Computed values

Mn3FeB4 (Pc, no. 7) by GGA-PBEsol -> mean distance from Mn to its 7 nearest neighbours 2.148 Å, mean distance from Fe to its 7 nearest neighbours 2.153 Å
ScCu5 (F-43m, no. 216), lutetium-for-scandium substitution, site fraction 1/4 by HSE -> substitution energy -0.11 eV